DFT results

Formula & Symmetry & Case & Method & Remark & Result \\
\hline
bare Ru(0001) & - & O atom (in CO; bonded to C) of reacted RuCpEt(CO)2 (split into C8H10ORu (on Ru) and CO (on Ru)), coverage 0.99 per nm² & r2SCAN on r2SCAN+rVV10 geometries & other products may be lower & Bader charge of O (ground state) -1.14 e; Bader charge of O (with the core hole, counting its charge) -0.76 e; adsorbate's gain of Bader electrons with the core hole (which overstates the charge transfer) 0.93 \\
Al_i in amorphous Zn₂SiO₄ & - & charge +1, mean over cells & r²SCAN & a learned potential made the glass; charge or spin leaves the guest in some cells & Bader charge of Al (at the start of migration) 2.59 e; net spin moment (at the start of migration) 0 μB; distance from Al to its nearest atom (at the start of migration) 1.71 Å; strain energy of the glass (at the start of migration) 8.25 eV \\
CH₃CH(CH₃)CH₃ on the Ru/Si-terminated CsCl-type RuSi(110) surface & - & - & rev-vdW-DF2 & - & zero-point energy change on adsorption -0.02 eV; net Bader charge on the adsorbate -0.01 e; work function change on adsorption (one adsorbate per 0.97 nm²) -0.44 eV; highest harmonic wavenumber of the adsorbate 2993 cm-1 \\
Ga₂O₃ in the amorphous state & - & O vacancy (charge +1; the missing O was bonded to 3 Ga; nearest metals Ga at 1.7 Å, Ga at 2.1 Å, Ga at 2.4 Å, Ga at 3.2 Å and Ga at 3.4 Å) & LAK on r2SCAN geometries & not checked against measurements; a learned potential made the glass; this form is never the stable one in HSE06 & standard deviation of the whole ESR pattern from In, Ga and H hyperfine splittings 151.5 mT; standard deviation of the whole ESR pattern from In, Ga and H hyperfine splittings (without the nucleus that adds most) 7.7 mT; participation ratio of the spin (as a share of a cell of about 180 atoms) 0.022 \\
OH/H-terminated Ge(100)-(2×1) (one of each per dimer, all OH on the same side of the dimer row) & - & band of the skeletal bend at Hf bonded to three N and O (mixed with the motion of the slab's own bonds; Hf-O stretch of O bonded to Ge and Hf; one mode per cell) at the reacting site after the step O-H* + Hf(NEtMe)4 → O-Hf(NEtMe)3* + HNEtMe, 1.3 nm² cell & PBEsol & the product may have lower forms & harmonic wavenumber 313 cm-1 \\
isolated neutral O–As atom pair & - & lowest electronic state found, spin-unrestricted & scalar-relativistic ωB97M-V & unlike r2SCAN's & net number of unpaired spins (0.2 Å apart) 1 \\
dissociative (e,2e) reaction of gas-phase MnH(CO)₃ leading to neutral Mn(CO)₃ and the H⁺ ion & - & - & CCSD(T)//ωB97X-D3(BJ) & not checked against measurements; some of this molecule's thresholds have a large triples correction; a ground state's spin is unsure; spin-contaminated & thermochemical threshold energy at 0 K 16.19 eV \\
zinc-blende GaAs & F-43m & F on As's site, in its lowest form at each charge & DD-r2SCAN & - & lowest principal value of the elastic dipole (positive if it expands the crystal) (charge +2, Fermi level at the valence band top) -1.4 eV; middle principal value of the elastic dipole (positive if it expands the crystal) (charge +2, Fermi level at the valence band top) 6.4 eV; highest principal value of the elastic dipole (positive if it expands the crystal) (charge +2, Fermi level at the valence band top) 7.0 eV \\